DFT results

SrMnZnAs (space group P4/nmm), in the SrMnZnP lattice
functional: hybrid DFT (HSE06)
remark: doubtful: a control may not isolate what it is meant to, or may not be quite as described
density of states within about 0.2 eV of the Fermi level: 0.356 states/eV per atom
spin polarisation near the Fermi level: -8.56 %
largest spin moment on one atom: 4.173 μB